- Al4P2I3Br3 (I-4): PBE0 calculated direct gap E_g^dir 3.84 eV, density 3.53 g cm⁻³, formation energy with respect to competing phases 63 meV/atom
- orthorhombic RhPO4 (Pnma): r2SCAN modulus of rigidity (G) 69 GPa, E-modulus 171 GPa
- cubic SnS2O8 (Pa-3): HSE06 formation energy -1.36 eV per atom [observed: SnS2O8 (phase not stated): formation enthalpy -389.4 kcal/mol (298 K)]
- monoclinic Cd12Hg5GeSe6S12 (Cm), spin polarisation off: r2SCAN+rVV10 formation energy -0.56 eV per atom